Compound, Theory, Signed vertical distance of Mo above the clean slab's top atoms [Å], Mo displacement from the ideal lattice site [Å], Mo–Al NN distance [Å], Mo–Ni NN distance [Å], q_Bader(Mo) [e], max. host atom displacement [Å]
NiAl(100) slab with one Mo atom substituted at the Ni site 1.4 Å below its Al-terminated surface, rev-vdW-DF2, -1.15, 0.21, 2.50, 2.93, -2.17, 0.17